r²SCAN predicts that the (101) surface plane of ZrSb2 (space group No. 129) has a work function φ of 4.7 eV.
r²SCAN gives Hf7CaS12 (space group No. 12) a modulus of rigidity of 42 GPa and a Young's modulus E of 104 GPa.
HSE06 gives TaAlO4 (space group No. 13) a calculated direct gap Eg^dir of 5.61 eV, a calculated SOC-corrected band gap of 5.35 eV, a crystallographic density Dx of 7.52 g cm⁻³ and an energy relative to competing phases of 21 meV atom⁻¹. As measured, TaAlO4 (alumotantite, Pbcn) has a density of 7.47 g/cm³.
r2SCAN+rVV10 gives ScNaTe2 (space group No. 166) a heat of formation of -1.4 eV/atom.